Task: estimate the r2SCAN result for Mn₂ScZrS₆ (space group R3, No. 146).
Answer: elastic tensor component C15 1.6 GPa